Simulation summary

wurtzite AlN, Os(Al) center, spin magnetic moments of 3 and 2 μB in charge states -2 and -3, respectively by HISS (remark: such values missed their lab check) => vertical absorption energy for exciting an electron from the defect at charge -3 to the conduction band 1.61 eV, Eem for hole capture at q = -3 (vertical, if radiative) 5.00 eV
B1 MgO, B(Mg) center, spin magnetic moments of 0 and 1 μB in charge states +1 and 0, respectively by HISS (remark: such values missed their lab check) => vertical absorption energy for exciting an electron from the defect at charge 0 to the conduction band 3.60 eV, Eem for hole capture at q = 0 (vertical, if radiative) 4.21 eV
monoclinic ZrO₂, Cᵢ center, μ_tot(q = +3) = 1 μB, μ_tot(q = +2) = 0 μB, q = +3 in a metastable atomic configuration by hybrid DFT (HSE06) (remark: one charge is never the lowest (negative U); the host also self-traps holes; such energies were too low in their lab check) => vertical photoionization energy for hole emission from charge state +3 2.56 eV
tetragonal SrTiO3 (I4/mcm), Au on Ti's site, net spin 1 μB at charge -2 and 0 μB at charge -3 by DFT (r2SCAN) (remark: one charge is never the lowest (negative U); a lower electronic state was found; depends on the cell's size; may include a distortion of the host itself; such energies were too low in their lab check) => vertical absorption energy for exciting an electron from the defect at charge -3 to the conduction band 1.96 eV, Eem for hole capture at q = -3 (vertical, if radiative) 0.35 eV
c-Si, C(Si)–Clᵢ center, μ_tot(q = 0) = 1 μB, μ_tot(q = -1) = 0 μB, q = 0 in a metastable atomic configuration by DD-r²SCAN (remark: it has rearranged away from the named sites; such values missed their lab check) => vertical absorption energy for exciting an electron from the defect at charge -1 to the conduction band 0.34 eV, Eem for hole capture at q = -1 (vertical, if radiative) 0.81 eV
m-HfO₂, W(Hf)–Hᵢ center, μ_tot(q = -1) = 2 μB, μ_tot(q = -2) = 1 μB, q = -1 in a metastable atomic configuration by DFT (r2SCAN) (remark: such energies were too low in their lab check) => vertical absorption energy for exciting an electron from the defect at charge -2 to the conduction band 1.99 eV
zinc-blende GaAs (F4̄3m, No. 216), N(As)–V(As) center, spin magnetic moments of 0 and 1 μB in charge states +1 and 0, respectively by hybrid DFT (HSE06) (remark: one charge is never the lowest (negative U); such energies were too low in their lab check) => vertical absorption energy for exciting an electron from the defect at charge 0 to the conduction band 1.04 eV, Eem for hole capture at q = 0 (vertical, if radiative) 0.31 eV, vertical photoionization energy for hole emission from charge state +1 1.32 eV
β-Si₃N₄ (P6₃/m, No. 176), B(Si)–C(Si) center, spin magnetic moments of 0 and 1 μB in charge states -1 and -2, respectively by HISS (remark: the pair isn't bound at some charges; such values missed their lab check) => vertical absorption energy for exciting an electron from the defect at charge -2 to the conduction band 3.15 eV, Eem for hole capture at q = -2 (vertical, if radiative) 3.48 eV
β-Ga₂O₃ (C2/m, No. 12), Ca(Ga)–V(O) center, 4 O around the Ga site (mean 1.84 Å) and 3 Ga around the O site (mean 1.91 Å), M = 1 μ_B for charge +2, 0 μ_B for charge +1, charge +1 in its metastable form by hybrid DFT (HSE06) (remark: the host also self-traps holes; such energies were too low in their lab check) => vertical photoionization energy for hole emission from charge state +2 1.91 eV
3C-SiC (F-43m), Ag on Si's site, net spin 2 μB at charge -1 and 1 μB at charge -2 by hybrid DFT (HSE06) (remark: the spin is unsure; such energies were too low in their lab check) => vertical absorption energy for exciting an electron from the defect at charge -2 to the conduction band 0.42 eV, Eem for hole capture at q = -2 (vertical, if radiative) 1.80 eV
rutile GeO₂ (P4₂/mnm, No. 136), Ta(Ge) center, spin magnetic moments of 0 and 1 μB in charge states +1 and 0, respectively by DD-r²SCAN (remark: such values missed their lab check) => vertical absorption energy for exciting an electron from the defect at charge 0 to the conduction band 1.67 eV, Eem for hole capture at q = 0 (vertical, if radiative) 3.33 eV
A-type La₂O₃, Cr(La) center, spin magnetic moments of 0 and 1 μB in charge states +3 and +2, respectively by DD-r²SCAN (remark: the host also self-traps holes; such values missed their lab check) => vertical photoionization energy for hole emission from charge state +3 2.36 eV